formula & case & functional & remark & result \\
\hline
*CHCCHCHCHCHO + *O → *CHCCHCCHCHO + *OH on Ru(0001) & - & RPBE//rev-vdW-DF2 & not checked against measurements & reaction energy for separately adsorbed reactants and products 0.41 eV \\
the reaction CH3C(C)CH3* → CH3C(C)CH2* + H* on Rh(111) & - & optB88-vdW//rev-vdW-DF2 & not checked against measurements & reaction energy for separately adsorbed reactants and products 0.11 eV \\
AlH₃Cl(a) → AlH₃(a) + Cl(a) on the Mo(110) facet & - & optB88-vdW//rev-vdW-DF2 & this method puts whole depositions too far uphill; a bond is so stretched that an adsorbate may be little more than its pieces & reaction energy for separately adsorbed reactants and products -0.51 eV \\
amorphous Al₂O₃ with 7.2 OH/nm² & reaction O-[C4H12NSi]* + MoF6 → O-MoF5* + [C4H12NSi]F at a full inhibitor layer of bis(dimethylamino)dimethylsilane (bound by SiMe2(NMe2)2 + H* → SiC4H12N* + C2H7N; 1.8 per nm²), lateral cell area: 1.11 nm² & HSE06-D3(BJ)//r2SCAN+rVV10 & not checked against measurements; one patch of a glass that a learned potential made; the slab has a lower form & ΔE, separated reactants → separated products -0.71 eV \\
O–Si bond cleavage in adsorbed SiO, leaving O* and Si*, on Al₃Sc(111) with mixed Al/Sc termination & - & optB88-vdW//rev-vdW-DF2 & not checked against measurements & reaction energy for separately adsorbed reactants and products -1.32 eV \\
amorphous SiO2 with 4.1 OH per nm² & reaction O-SiH2(NHtBu)* + H2O → O-SiH2(OH)* + tBuNH2 (co-reactant's ligand exchange; following O-H* + SiH2(NHtBu)2 → O-SiH2(NHtBu)* + tBuNH2; the grafted Si is bonded to one O of the surface), 1.45 nm² cell & RPBE//r2SCAN+rVV10 & not checked against measurements; one patch of a glass that a learned potential made; the by-product is still bonded & reaction energy to the adsorbed product state, referenced to the separated reactants, before desorption 0.32 eV; desorption energy of the gas-phase product -0.91 eV \\
amorphous TiO₂ with 4.1 OH/nm² & reaction O-H* + Ti(NMe2)4 → O-Ti(NMe2)3* + HNMe2 (Ti(NMe2)4 = tetrakis(dimethylamido)titanium), lateral cell area: 1.46 nm² & HSE06-D3(BJ)//r2SCAN+rVV10 & not checked against measurements; one patch of a glass that a learned potential made & energy change of reaction from isolated reactants to adsorbed products -2.61 eV; ΔE, separated reactants → separated products -2.02 eV; E_des of the gaseous product 0.58 eV \\
hydrogenated amorphous silicon carbonitride (SiCN:H) with 39% H (modelled as Si36N22C28H54) & reaction Si-N + H2 → Si-H + H-N of one molecule with one Si-N bond, at one 1.79 Å bond picked for a low transition state, with the attacked Si bonded to 1 N and 3 C, and the leaving N to 3 Si at angles of 106° and 115° to the bond & PBE0-D3(BJ) on r2SCAN+rVV10 geometries & the same calculation in r2SCAN+rVV10 missed its lab check on reaction energies; the glass is a bond-switching model & reaction energy relative to the gas-phase molecule and the pristine glass (negative = exothermic) 0.12 eV \\
bare copper(111) & reaction C6H4N3* + H2O → benzotriazole + OH* at a full inhibitor layer of benzotriazole (bound by benzotriazole → C6H4N3* + ½ H2; 4.7 per nm²), lateral cell area: 1.48 nm² & rev-vdW-DF2//r2SCAN+rVV10 & r2SCAN+rVV10 missed its lab check on layers' densities and losses; other bonds change too & ΔE, separated reactants → separated products 0.78 eV; E_des of the gaseous product 1.10 eV \\
breakdown of IrH(CO)₂ already adsorbed on iridium (111) into IrH(CO)* and CO* & - & RPBE//rev-vdW-DF2 & this method puts whole depositions too far uphill & reaction energy for separately adsorbed reactants and products -0.06 eV \\
bare TiN(100) & reaction HfCl4 → HfCl3* + Cl* at a full inhibitor layer of acetylacetone (enol) (bound by Hacac → C5H7O2* + ½ H2; 3.4 per nm²), less one molecule per cell,, 1.78 nm² cell & rev-vdW-DF2//r2SCAN+rVV10 & not checked against measurements & energy change of reaction from isolated reactants to adsorbed products -2.33 eV \\
a-Si₂N₂O surface with 1.7 NH₂ nm⁻², 3.4 OH nm⁻² and 3.4 NH nm⁻² & reaction O-H* + Si2H6 → O-SiH3* + SiH4, lateral cell area: 1.18 nm² & rev-vdW-DF2//r2SCAN+rVV10 & not checked against measurements; its edge-sharing tetrahedra may be unusually reactive; one patch of a glass that a learned potential made; the slab has a lower form & energy change of reaction from isolated reactants to adsorbed products -1.17 eV; ΔE, separated reactants → separated products -0.95 eV; E_des of the gaseous product 0.22 eV \\